Calculations on CuMgPuSe3 (space group P21/m) with r2SCAN meta-GGA yield a total magnetic moment per atom of 0.83 Bohr magnetons per atom.